Relaxed structures from a DFT study of the reaction I* + H* → HI(g) (recombinative desorption) at facing atoms of two dimer rows (Ge-I and Ge-H) on otherwise clean Si(001)-2×1

They can include metastable forms and reference structures, such as a clean host or a free molecule. Learned potentials proposed many of the starting structures, and made any amorphous part.

A slab (Ge2H33ISi110), relaxed in r2SCAN+rVV10 with the first 64 atoms held:
146
Lattice="15.3748 0 0 0 15.3748 0 0 0 25" pbc="T T F"
H 1.922 0.789 6
H 5.766 0.789 6
H 9.609 0.789 6
H 13.453 0.789 6
H 1.922 3.055 6
H 5.766 3.055 6
H 9.609 3.055 6
H 13.453 3.055 6
H 1.922 4.633 6
H 5.766 4.633 6
H 9.609 4.633 6
H 13.453 4.633 6
H 1.922 6.899 6
H 5.766 6.899 6
H 9.609 6.899 6
H 13.453 6.899 6
H 1.922 8.476 6
H 5.766 8.476 6
H 9.609 8.476 6
H 13.453 8.476 6
H 1.922 10.742 6
H 5.766 10.742 6
H 9.609 10.742 6
H 13.453 10.742 6
H 1.922 12.32 6
H 5.766 12.32 6
H 9.609 12.32 6
H 13.453 12.32 6
H 1.922 14.586 6
H 5.766 14.586 6
H 9.609 14.586 6
H 13.453 14.586 6
Si 1.922 1.922 6.968
Si 5.766 1.922 6.968
Si 9.609 1.922 6.968
Si 13.453 1.922 6.968
Si 1.922 5.766 6.968
Si 5.766 5.766 6.968
Si 9.609 5.766 6.968
Si 13.453 5.766 6.968
Si 1.922 9.609 6.968
Si 5.766 9.609 6.968
Si 9.609 9.609 6.968
Si 13.453 9.609 6.968
Si 1.922 13.453 6.968
Si 5.766 13.453 6.968
Si 9.609 13.453 6.968
Si 13.453 13.453 6.968
Si 0 1.922 8.327
Si 3.844 1.922 8.327
Si 7.687 1.922 8.327
Si 11.531 1.922 8.327
Si 0 5.766 8.327
Si 3.844 5.766 8.327
Si 7.687 5.766 8.327
Si 11.531 5.766 8.327
Si 0 9.609 8.327
Si 3.844 9.609 8.327
Si 7.687 9.609 8.327
Si 11.531 9.609 8.327
Si 0 13.453 8.327
Si 3.844 13.453 8.327
Si 7.687 13.453 8.327
Si 11.531 13.453 8.327
Si 3.857 0 9.678
Si 7.617 0 9.68
Si 11.549 0 9.692
Si 15.316 0 9.679
Si 3.887 3.841 9.679
Si 7.664 3.847 9.693
Si 11.599 3.845 9.686
Si 15.37 3.841 9.682
Si 3.847 7.687 9.685
Si 7.615 7.687 9.681
Si 11.566 7.687 9.682
Si 15.325 7.687 9.681
Si 3.887 11.534 9.678
Si 7.664 11.527 9.693
Si 11.599 11.53 9.686
Si 15.37 11.534 9.681
Si 1.894 -0.001 10.936
Si 9.569 0 10.94
Si 9.587 7.688 10.916
Si 9.643 3.845 10.952
Si 1.946 3.856 10.963
Si 1.891 7.687 10.961
Si 1.946 11.519 10.962
Si 9.644 11.531 10.952
Si 5.732 0 11.136
Si 13.432 0 11.142
Si 5.773 3.835 11.129
Si 13.494 3.834 11.13
Si 5.728 7.687 11.139
Si 13.441 7.687 11.139
Si 5.773 11.539 11.129
Si 13.494 11.54 11.131
Si 1.92 1.916 12.261
Si 9.603 1.922 12.283
Si 1.935 5.769 12.292
Si 9.614 5.794 12.27
Si 1.935 9.606 12.291
Si 9.615 9.582 12.27
Si 1.92 13.458 12.262
Si 9.604 13.454 12.283
Si 5.742 1.918 12.545
Si 5.679 5.752 12.529
Si 13.515 5.752 12.53
Si 5.678 9.623 12.529
Si 13.515 9.622 12.531
Si 5.741 13.457 12.544
Si 13.48 1.919 12.551
Si 13.48 13.455 12.551
Si 7.724 5.74 13.72
Si 7.724 9.635 13.719
Si 0.127 1.817 13.811
Si 7.764 1.793 13.81
Si 3.724 2.024 13.807
Si 11.443 2.012 13.794
Si 11.488 5.627 13.768
Si 3.691 5.711 13.827
Si 0.127 5.894 13.832
Si 0.128 9.48 13.832
Si 3.69 9.665 13.827
Si 11.488 9.75 13.769
Si 3.725 13.35 13.807
Si 11.444 13.364 13.795
Si 0.127 13.556 13.811
Si 7.764 13.581 13.809
Si 2.846 0 14.541
Si 10.536 0.001 14.546
Si 8.69 3.786 14.536
Si 1.009 3.858 14.527
Si 10.809 7.688 14.548
Si 1.009 11.515 14.527
Si 8.69 11.588 14.535
Ge 8.412 7.687 14.934
Ge 3.086 7.688 15.055
Si 10.918 3.836 15.24
Si 3.226 3.85 15.233
Si 3.226 11.525 15.235
Si 10.918 11.541 15.241
Si 0.623 -0.001 15.273
Si 8.305 0 15.275
Si 0.601 7.687 15.334
H 3.764 7.689 16.437
I 7.842 7.689 17.408

A slab (Ge2H33ISi110), relaxed in r2SCAN+rVV10 with the first 64 atoms held:
146
Lattice="15.3748 0 0 0 15.3748 0 0 0 25" pbc="T T F"
H 1.922 0.789 6
H 5.766 0.789 6
H 9.609 0.789 6
H 13.453 0.789 6
H 1.922 3.055 6
H 5.766 3.055 6
H 9.609 3.055 6
H 13.453 3.055 6
H 1.922 4.633 6
H 5.766 4.633 6
H 9.609 4.633 6
H 13.453 4.633 6
H 1.922 6.899 6
H 5.766 6.899 6
H 9.609 6.899 6
H 13.453 6.899 6
H 1.922 8.476 6
H 5.766 8.476 6
H 9.609 8.476 6
H 13.453 8.476 6
H 1.922 10.742 6
H 5.766 10.742 6
H 9.609 10.742 6
H 13.453 10.742 6
H 1.922 12.32 6
H 5.766 12.32 6
H 9.609 12.32 6
H 13.453 12.32 6
H 1.922 14.586 6
H 5.766 14.586 6
H 9.609 14.586 6
H 13.453 14.586 6
Si 1.922 1.922 6.968
Si 5.766 1.922 6.968
Si 9.609 1.922 6.968
Si 13.453 1.922 6.968
Si 1.922 5.766 6.968
Si 5.766 5.766 6.968
Si 9.609 5.766 6.968
Si 13.453 5.766 6.968
Si 1.922 9.609 6.968
Si 5.766 9.609 6.968
Si 9.609 9.609 6.968
Si 13.453 9.609 6.968
Si 1.922 13.453 6.968
Si 5.766 13.453 6.968
Si 9.609 13.453 6.968
Si 13.453 13.453 6.968
Si 0 1.922 8.327
Si 3.844 1.922 8.327
Si 7.687 1.922 8.327
Si 11.531 1.922 8.327
Si 0 5.766 8.327
Si 3.844 5.766 8.327
Si 7.687 5.766 8.327
Si 11.531 5.766 8.327
Si 0 9.609 8.327
Si 3.844 9.609 8.327
Si 7.687 9.609 8.327
Si 11.531 9.609 8.327
Si 0 13.453 8.327
Si 3.844 13.453 8.327
Si 7.687 13.453 8.327
Si 11.531 13.453 8.327
Si 3.914 0 9.679
Si 7.674 0 9.68
Si 11.591 0 9.679
Si 15.355 0 9.69
Si 3.863 3.847 9.691
Si 7.641 3.842 9.681
Si 11.54 3.84 9.68
Si 15.309 3.845 9.688
Si 3.914 7.687 9.68
Si 7.681 7.687 9.685
Si 11.582 7.687 9.68
Si 15.342 7.687 9.683
Si 3.863 11.528 9.691
Si 7.641 11.532 9.681
Si 11.54 11.535 9.68
Si 15.308 11.529 9.688
Si 1.96 0 10.937
Si 9.638 0 10.937
Si 1.947 7.687 10.921
Si 1.888 3.848 10.957
Si 9.59 3.852 10.957
Si 9.64 7.688 10.954
Si 1.888 11.527 10.956
Si 9.589 11.523 10.957
Si 5.798 0 11.137
Si 13.474 0 11.143
Si 5.751 3.836 11.129
Si 13.413 3.836 11.134
Si 5.799 7.687 11.137
Si 13.465 7.688 11.14
Si 5.751 11.538 11.129
Si 13.413 11.539 11.134
Si 1.928 1.92 12.279
Si 9.611 1.917 12.263
Si 1.923 5.793 12.276
Si 9.605 5.767 12.281
Si 1.923 9.582 12.276
Si 9.605 9.608 12.281
Si 1.927 13.455 12.279
Si 9.611 13.458 12.263
Si 5.785 1.919 12.544
Si 5.829 5.754 12.529
Si 13.393 5.755 12.535
Si 5.828 9.621 12.528
Si 13.393 9.62 12.534
Si 5.785 13.455 12.544
Si 13.427 1.919 12.553
Si 13.427 13.456 12.553
Si 3.797 5.768 13.75
Si 3.796 9.607 13.75
Si 3.763 1.795 13.806
Si 11.404 1.82 13.814
Si 0.091 2.01 13.795
Si 7.803 2.027 13.804
Si 0.048 5.637 13.771
Si 7.832 5.68 13.793
Si 11.4 5.903 13.838
Si 11.401 9.473 13.839
Si 0.048 9.736 13.771
Si 7.831 9.694 13.794
Si 7.803 13.347 13.804
Si 0.091 13.362 13.794
Si 3.762 13.581 13.806
Si 11.404 13.555 13.814
Si 1.003 -0.001 14.545
Si 8.674 0 14.54
Si 2.844 3.794 14.534
Si 10.518 3.862 14.525
Si 10.517 11.514 14.525
Si 2.843 11.582 14.535
Si 0.752 7.686 14.563
Ge 3.14 7.688 15.022
Ge 8.462 7.687 14.958
Si 0.616 3.836 15.235
Si 8.3 3.853 15.236
Si 0.616 11.536 15.235
Si 8.299 11.521 15.235
Si 3.233 0.001 15.279
Si 10.895 0 15.27
Si 10.943 7.688 15.372
H 3.496 7.688 16.505
I 7.1 7.686 17.154

A slab (Ge2H35ISi110), relaxed in r2SCAN+rVV10 with the first 64 atoms held:
148
Lattice="15.3748 0 0 0 15.3748 0 0 0 25" pbc="T T F"
H 1.922 0.789 6
H 5.766 0.789 6
H 9.609 0.789 6
H 13.453 0.789 6
H 1.922 3.055 6
H 5.766 3.055 6
H 9.609 3.055 6
H 13.453 3.055 6
H 1.922 4.633 6
H 5.766 4.633 6
H 9.609 4.633 6
H 13.453 4.633 6
H 1.922 6.899 6
H 5.766 6.899 6
H 9.609 6.899 6
H 13.453 6.899 6
H 1.922 8.476 6
H 5.766 8.476 6
H 9.609 8.476 6
H 13.453 8.476 6
H 1.922 10.742 6
H 5.766 10.742 6
H 9.609 10.742 6
H 13.453 10.742 6
H 1.922 12.32 6
H 5.766 12.32 6
H 9.609 12.32 6
H 13.453 12.32 6
H 1.922 14.586 6
H 5.766 14.586 6
H 9.609 14.586 6
H 13.453 14.586 6
Si 1.922 1.922 6.968
Si 5.766 1.922 6.968
Si 9.609 1.922 6.968
Si 13.453 1.922 6.968
Si 1.922 5.766 6.968
Si 5.766 5.766 6.968
Si 9.609 5.766 6.968
Si 13.453 5.766 6.968
Si 1.922 9.609 6.968
Si 5.766 9.609 6.968
Si 9.609 9.609 6.968
Si 13.453 9.609 6.968
Si 1.922 13.453 6.968
Si 5.766 13.453 6.968
Si 9.609 13.453 6.968
Si 13.453 13.453 6.968
Si 0 1.922 8.327
Si 3.844 1.922 8.327
Si 7.687 1.922 8.327
Si 11.531 1.922 8.327
Si 0 5.766 8.327
Si 3.844 5.766 8.327
Si 7.687 5.766 8.327
Si 11.531 5.766 8.327
Si 0 9.609 8.327
Si 3.844 9.609 8.327
Si 7.687 9.609 8.327
Si 11.531 9.609 8.327
Si 0 13.453 8.327
Si 3.844 13.453 8.327
Si 7.687 13.453 8.327
Si 11.531 13.453 8.327
Si 3.908 0 9.682
Si 7.672 0 9.688
Si 11.596 0 9.681
Si 15.359 0 9.689
Si 3.859 3.841 9.685
Si 7.635 3.843 9.685
Si 11.55 3.841 9.685
Si 15.322 3.842 9.685
Si 3.899 7.687 9.68
Si 7.66 7.687 9.68
Si 11.586 7.687 9.68
Si 15.348 7.687 9.68
Si 3.859 11.534 9.685
Si 7.635 11.532 9.685
Si 11.551 11.533 9.684
Si 15.322 11.533 9.685
Si 1.956 0 10.943
Si 9.644 -0.001 10.941
Si 1.94 7.688 10.931
Si 9.626 7.687 10.931
Si 1.898 3.848 10.958
Si 9.59 3.845 10.953
Si 1.898 11.527 10.958
Si 9.591 11.528 10.953
Si 5.792 0 11.144
Si 13.478 0.001 11.145
Si 5.74 3.834 11.131
Si 13.43 3.836 11.134
Si 5.783 7.688 11.139
Si 13.468 7.687 11.138
Si 5.74 11.542 11.131
Si 13.43 11.539 11.133
Si 1.922 1.918 12.279
Si 9.609 1.917 12.276
Si 1.892 5.778 12.264
Si 9.581 5.775 12.263
Si 1.893 9.597 12.264
Si 9.582 9.598 12.263
Si 1.922 13.457 12.278
Si 9.609 13.456 12.275
Si 5.773 5.752 12.531
Si 13.469 5.754 12.535
Si 5.772 9.624 12.531
Si 13.469 9.62 12.534
Si 5.76 1.92 12.555
Si 13.446 1.921 12.555
Si 5.76 13.455 12.556
Si 13.446 13.455 12.555
Si 3.736 1.798 13.821
Si 11.42 1.805 13.82
Si 0.099 2.019 13.809
Si 7.789 2.02 13.808
Si 0.115 5.708 13.796
Si 7.796 5.653 13.777
Si 3.736 5.787 13.756
Si 11.43 5.798 13.762
Si 3.736 9.59 13.757
Si 11.431 9.578 13.762
Si 0.115 9.664 13.796
Si 7.796 9.725 13.778
Si 0.099 13.354 13.808
Si 7.79 13.355 13.808
Si 3.735 13.577 13.821
Si 11.42 13.573 13.818
Si 0.992 -0.001 14.55
Si 8.68 0.001 14.545
Si 2.808 3.801 14.539
Si 10.486 3.811 14.54
Si 2.807 11.575 14.541
Si 10.487 11.565 14.54
Ge 8.324 7.689 14.934
Si 0.611 7.687 14.981
Si 10.776 7.689 15.014
Ge 3.052 7.688 15.057
Si 8.274 3.848 15.249
Si 0.594 3.858 15.229
Si 0.592 11.515 15.228
Si 3.217 0.001 15.288
Si 10.903 0.001 15.287
Si 8.277 11.529 15.251
H 0.09 7.686 16.379
H 11.306 7.688 16.405
H 3.651 7.688 16.466
I 7.338 7.688 17.291

A slab (Ge2H33ISi110), relaxed in r2SCAN+rVV10 with the first 64 atoms held:
146
Lattice="15.3748 0 0 0 15.3748 0 0 0 25" pbc="T T F"
H 1.922 0.789 6
H 5.766 0.789 6
H 9.609 0.789 6
H 13.453 0.789 6
H 1.922 3.055 6
H 5.766 3.055 6
H 9.609 3.055 6
H 13.453 3.055 6
H 1.922 4.633 6
H 5.766 4.633 6
H 9.609 4.633 6
H 13.453 4.633 6
H 1.922 6.899 6
H 5.766 6.899 6
H 9.609 6.899 6
H 13.453 6.899 6
H 1.922 8.476 6
H 5.766 8.476 6
H 9.609 8.476 6
H 13.453 8.476 6
H 1.922 10.742 6
H 5.766 10.742 6
H 9.609 10.742 6
H 13.453 10.742 6
H 1.922 12.32 6
H 5.766 12.32 6
H 9.609 12.32 6
H 13.453 12.32 6
H 1.922 14.586 6
H 5.766 14.586 6
H 9.609 14.586 6
H 13.453 14.586 6
Si 1.922 1.922 6.968
Si 5.766 1.922 6.968
Si 9.609 1.922 6.968
Si 13.453 1.922 6.968
Si 1.922 5.766 6.968
Si 5.766 5.766 6.968
Si 9.609 5.766 6.968
Si 13.453 5.766 6.968
Si 1.922 9.609 6.968
Si 5.766 9.609 6.968
Si 9.609 9.609 6.968
Si 13.453 9.609 6.968
Si 1.922 13.453 6.968
Si 5.766 13.453 6.968
Si 9.609 13.453 6.968
Si 13.453 13.453 6.968
Si 0 1.922 8.327
Si 3.844 1.922 8.327
Si 7.687 1.922 8.327
Si 11.531 1.922 8.327
Si 0 5.766 8.327
Si 3.844 5.766 8.327
Si 7.687 5.766 8.327
Si 11.531 5.766 8.327
Si 0 9.609 8.327
Si 3.844 9.609 8.327
Si 7.687 9.609 8.327
Si 11.531 9.609 8.327
Si 0 13.453 8.327
Si 3.844 13.453 8.327
Si 7.687 13.453 8.327
Si 11.531 13.453 8.327
Si 3.908 0 9.68
Si 7.67 0 9.687
Si 11.595 0 9.681
Si 15.359 0 9.687
Si 3.857 3.841 9.684
Si 7.635 3.843 9.684
Si 11.55 3.841 9.684
Si 15.325 3.842 9.686
Si 3.896 7.687 9.683
Si 7.661 7.688 9.683
Si 11.585 7.687 9.681
Si 15.35 7.687 9.681
Si 3.857 11.534 9.684
Si 7.634 11.532 9.683
Si 11.55 11.533 9.684
Si 15.325 11.532 9.686
Si 1.956 0 10.94
Si 9.642 0.001 10.94
Si 1.938 7.687 10.941
Si 9.628 7.688 10.939
Si 1.9 3.847 10.962
Si 9.589 3.846 10.954
Si 1.9 11.528 10.962
Si 9.589 11.53 10.953
Si 5.791 0 11.142
Si 13.478 0 11.143
Si 5.738 3.831 11.127
Si 13.431 3.833 11.131
Si 5.782 7.688 11.14
Si 13.47 7.688 11.135
Si 5.738 11.544 11.127
Si 13.431 11.542 11.131
Si 1.923 1.915 12.276
Si 9.605 1.917 12.274
Si 1.895 5.778 12.275
Si 9.577 5.775 12.271
Si 1.895 9.596 12.275
Si 9.576 9.601 12.27
Si 1.922 13.46 12.277
Si 9.605 13.458 12.273
Si 5.771 5.746 12.527
Si 13.471 5.754 12.528
Si 5.771 9.629 12.527
Si 13.471 9.621 12.528
Si 5.757 1.919 12.552
Si 13.447 1.919 12.553
Si 5.757 13.456 12.553
Si 13.447 13.456 12.554
Si 3.735 1.793 13.82
Si 11.42 1.804 13.814
Si 0.101 2.014 13.806
Si 7.785 2.019 13.804
Si 7.787 5.645 13.779
Si 0.105 5.693 13.797
Si 3.743 5.779 13.76
Si 11.442 5.795 13.763
Si 3.743 9.596 13.761
Si 11.441 9.58 13.763
Si 0.105 9.681 13.798
Si 7.786 9.73 13.779
Si 0.1 13.36 13.805
Si 7.785 13.355 13.804
Si 3.735 13.582 13.82
Si 11.419 13.571 13.814
Si 8.671 0 14.545
Si 2.81 3.795 14.534
Si 10.489 3.811 14.536
Si 2.809 11.58 14.535
Si 10.488 11.564 14.538
Si 0.996 -0.001 14.55
Si 0.629 7.687 14.912
Ge 8.302 7.687 14.926
Si 10.758 7.688 14.963
Ge 3.056 7.688 15.051
Si 0.597 3.847 15.23
Si 8.275 3.843 15.249
Si 0.596 11.527 15.231
Si 8.274 11.532 15.249
Si 3.22 0 15.295
Si 10.896 0 15.277
H 3.634 7.688 16.468
I 7.331 7.687 17.291
